{"formula": "CaGeS4Sr", "sg": "Fdd2, #43", "xc": "LDA", "remark": "doubtful: it includes the strain energy of another functional's geometry", "Ca2GeS4–Sr2GeS4 mixing energy (Fddd endmembers as reference) [meV/atom]": -3.006}